First-principles data

r²SCAN+U+rVV10 gives Li2WCl6 [R-3] a TCW of -3.1 K.
r²SCAN+U predicts that PbMn3C4O12 [R32] has a TCW of -13 K.
r²SCAN gives NbGd3O4S3 [Pna21] a TCW of -17 K.
r²SCAN predicts that ZnIrFeNb [F-43m] has a TCW of -877 K.